Calculated properties

## RhAl Σ3 (111)[1-10] symmetric tilt grain boundary (CsCl-type structure), pulled along its normal at 0 K with the lateral lattice held, 28-site bicrystal 4.2 Å across at its narrowest with boundaries 12 Å apart
RPBE results
remark: not checked against measurements
Δσ_ideal/σ_ideal,bulk with the bulk reference loaded the same way in its primitive cell: -32.0 %